With PBEsol on HSE06 geometries, we obtain for Ga on Ti's site next to interstitial H in rutile TiO2 [P42/mnm] (charge -1, spin 1/2, about C1 symmetry, nucleus: Ti with 6 O at 1.86 to 2.05 Å, 2.88 Å from the atom with the most spin) (remark: not checked against measurements) a quadrupole coupling eQVzz/h of ⁴⁷Ti of 20.8 MHz.